First-principles data

Task: estimate the LC-ωPBE-D3(BJ)/SMD//B3LYP-D4 with no outer waters result for the aqueous equilibrium [SbF3(OH)]⁻ + HF ⇌ [SbF4(H2O)]⁻ (remark: not checked against measurements, and ωB97M-V/SMD's mean absolute error on binding constants is 8.1 log units).
Answer: log K at 25 °C 3.1